First-principles data

unsupported (-111) nanosheet comprising 8 cationic layers of m-HfO2 (P21/c), bare by one-shot HSE06 on r²SCAN+rVV10 orbitals and geometries (remark: not checked against measurements; the k-mesh can miss a band edge) -> ionisation energy (mean of both faces) 7.60 eV, electron affinity (mean of both faces) 2.23 eV, calculated band gap (counting any surface states) 5.36 eV
unsupported (100) nanosheet comprising 6 cationic layers of m-ZrO2 (P21/c), with 2 HF taken up on each face per 28 Å² cell by r²SCAN+rVV10 (remark: not checked against measurements; sensitive to the arrangement of H; the k-mesh can miss a band edge) -> ionisation energy (mean of both faces) 7.94 eV, electron affinity (mean of both faces) 3.63 eV, calculated band gap (counting any surface states) 4.31 eV